Calculations on monoclinic Ca3WInAs5 in Cm, no. 8 with DFT-r2SCAN yield a V/N of 25.1 Å3/atom.
With DFT-r2SCAN, we obtain for monoclinic Ta2WO8 in Cm, no. 8 a V_avg (vs. Li, lower cutoff 0.05 V) of 1.05 V, a gravimetric Li capacity (0.05 V lower cut-off) of 636 mAh/g and a volume change on Li uptake down to 0.05 V of 60 %.
With DFT-r2SCAN, we obtain for monoclinic As4Te4 in P21/c, no. 14 a density ρ of 5.16 g/cc, an energy above the lowest-energy combination of other phases of 43 meV atom⁻¹ and a cohesive energy of 2.53 eV/atom.
Calculations on triclinic AgNb2Br2F12 in P-1, no. 2 with rev-vdW-DF2 yield a density ρ of 3.85 g/cc and an energy above the lowest-energy combination of other phases of 2 meV atom⁻¹.